First-principles data

optB88-vdW gives wurtzite GaN (space group P63mc) a calculated lowest direct band-gap energy E_dir of 1.697 eV. When it is measured, the band gap is 3.5 eV (bulk).
r2SCAN predicts that ScB3N4 (space group Cm) has a calculated lowest direct band-gap energy E_dir of 1.248 eV.
PBE0 gives SnGe13 (space group Cm) ((010) in-plane biaxial strain of -3%, no out-of-plane cell relaxation) (remark: doubtful: the step to a band edge, which was taken from another method's bands, may not hold here) a calculated lowest direct band-gap energy E_dir of 1.095 eV.
PBE0 predicts that ScAl3O6 (space group Cm) has a calculated lowest direct band-gap energy E_dir of 7.082 eV.